First-principles data

crystal	space group	method	remark	volume [Å³ per atom]
Mg2CdZnSe2S2	C2, #5	DFT-r2SCAN	-	24.1
rubidium scandium silver chloride (Rb2ScAgCl6)	Fm-3m, #225	vdW-DF-cx	-	27.2
FeNiSb	P-62m	SevenNet-0 (machine-learned potential)	not the ground state	15.1
cesium rubidium iridium hydride (Cs2RbIrH6)	Fm-3m, #225	r2SCAN+D3(BJ)-ATM	-	17.5
TiGeSi2O8	Immm	rigid-ion Morse (force field)	-	9.1
titanium niobium carbide (TiNb2C2)	Immm, #71	DFT-r2SCAN	-	12.9
In2PSb	Cm	SevenNet-l3i5 (machine-learned potential)	-	31.3
titanium tantalum silicide (TiTaSi4)	F222, #22	BEEF-vdW	-	14.3